Within transition-state theory on rev-vdW-DF2//r2SCAN+rVV10, the reaction O-H* + Ru(acac)2(CO)2 → O-Ru(acac)(CO)2* + Hacac (Ru(acac)2(CO)2 = bis(acetylacetonato)dicarbonylruthenium) at a full inhibitor layer of acetic acid (bound by AcOH + OH* → C2H3O2* + H2O; 3.4 per nm²), less one molecule per cell, on amorphous SiO2 film surface with an areal OH density of 4.1/nm² (supercell area 1.45 nm², p_gas = 10 Pa) (remark: not checked against measurements; one patch of a glass that a learned potential made; the slab has a lower form; with estimated vibrations) is found to have an Arrhenius parameter E_a for the rate constant from the adsorbed state at 250 °C of 1.42 eV, a log10[k(250 °C)/s⁻¹] for the adsorbed precursor state reacting of -2.4, a log10(k_rev/s⁻¹) at 250 °C of 7.0, a k_B T² d ln k_des/dT for the gaseous product at 250 °C of 0.75 eV, a log10 of the desorption rate constant of the gaseous product in s⁻¹ at 250 °C of 11.6 and a lg of the reactive collision probability at the surface at 250 °C of -13.5.

The reaction [C2H3O2]* + Mo(CO)6 → [C2H3O2]Mo(CO)5* + CO at a full inhibitor layer of acetic acid (bound by AcOH + NH2* → C2H3O2* + NH3; 4.3 per nm²), less one molecule per cell, on non-crystalline Si3N4 with 4.3 surface NH2 and 4.3 surface NH per square nanometer (supercell area 1.16 nm², p_gas = 10 Pa) was studied in transition-state theory on rev-vdW-DF2//r2SCAN+rVV10 (remark: not checked against measurements; its edge-sharing tetrahedra may be unusually reactive; one patch of a glass that a learned potential made; the slab has a lower form; with estimated vibrations), where its Arrhenius parameter E_a for the rate constant from the adsorbed state at 250 °C equals 1.16 eV, its log10[k(250 °C)/s⁻¹] for the adsorbed precursor state reacting equals 1.7, its log10(k_rev/s⁻¹) at 250 °C equals 7.5 and its lg of the reactive collision probability at the surface at 250 °C equals -11.4.